{"formula": "a-InGaZnO₄ (cooling rate 270 K/ps)", "case": "In atom (neighbours O at 2.09, 2.11, 2.13, 2.15 and 2.25 Å; nearest metal Ga at 2.97 Å; 2.03 Å from the defect) at an O vacancy (charge +1; the missing O was bonded to 2 In and 1 Ga; nearest metals Ga at 1.8 Å, In at 2.0 Å, In at 2.5 Å, Ga at 3.5 Å and In at 3.5 Å)", "xc": "LAK on r2SCAN geometries", "remark": "a learned potential made the glass; this form is never the stable one in HSE06", "s-projected atomic spin population (PAW sphere) [electrons]": 0.011, "l = 1 projected spin population in the atom's PAW augmentation sphere [electrons]": 0.017, "net spin of d character in the atom's projector augmented-wave sphere [electrons]": 0.007}